According to PBE0-D3(BJ), the gas-phase reaction Al(CH3CH(CH3)O)(CH3)2 → AlH(CH3)2 + CH3C(CH3)O (remark: the same calculation in ωB97M-V missed its lab check on main-group barriers; the saddle lies below the separated products) has an activation enthalpy at 298 K (one step) of 130.2 kJ/mol and an activation entropy at 298 K and 1 bar (one step) of -12 J/(mol K).
According to r2SCAN+rVV10, Hf-substituted wurtzite Al0.75Sc0.25N (cation-site fraction 6.25%) with compensating cation vacancies (cation-site fraction 2.08%) (zero stress, one Al32Sc12Hf3N48 special quasirandom structure (SQS)) (remark: not checked against measurements) has a lattice constant a of 3.274 Å and a lattice constant c of 4.925 Å.
At the ωB97M-V//PBE0-D3(BJ) level, gaseous [Au(iPr-fmd)]2 (iPr-fmd: N,N'-diisopropylformamidinato) shows a ground-state spin multiplicity of 1.
According to PBE0-D3(BJ)//ωB97X-D3(BJ), the gas-phase ion-pair formation e⁻ + SnHMe2 → SnHMe⁺ (rearranged) + CH3⁻ + e⁻ (remark: not checked against measurements) has a thermochemical threshold energy at 0 K of 8.97 eV.
At the rev-vdW-DF2 level, solid Co(tBu-dad)2 (molecular crystal, space group P212121, 4 formula units per primitive cell) (remark: this method missed its lab check on differences between like compounds; this functional's sublimation energies depend on the pseudopotentials) shows a static sublimation energy (no vibrations) of 127.1 kJ/mol, a sublimation enthalpy at 298 K (estimated as the static energy minus 2RT) of 122.2 kJ/mol, an energy to separate the crystal into unrelaxed molecules of 129.0 kJ/mol and an energy change of a free molecule on relaxing from its shape in the crystal of -1.9 kJ/mol.
At the LAK + Landauer transport level, NiAl (CsCl prototype) with Ni replaced by Al at the Σ5 [001](310) STGB (solute coverage 1.29 atoms/nm²) (remark: the same calculation in r2SCAN missed its lab check on pure metals' clean boundaries; may not be converged) shows a specific resistance added to the clean boundary's of 0.073 fΩ m², a specific resistance of 0.668 fΩ m², a mean electron reflection probability of 40.0 % and a Landauer conductance per area of 0.5987 ×10¹⁵ S/m².
At the optB88-vdW//rev-vdW-DF2 level, atomic Zn adsorbate/Ni(111) system (remark: the same calculation in rev-vdW-DF2 missed its lab check on binding energies) shows a harmonic free energy of adsorption at 10 Pa (200 °C) of -0.53 eV, a harmonic free energy of adsorption at 10 Pa (300 °C) of -0.33 eV and a harmonic free energy of adsorption at 10 Pa (400 °C) of -0.14 eV.
At the r2SCAN level, the (11-25) twin boundary in WC-type WC (remark: not checked against measurements) shows a work of separation to the crystal's plain, relaxed faces of 5.63 J/m² and a work of cleaving the perfect crystal on the boundary's planes of 9.56 J/m².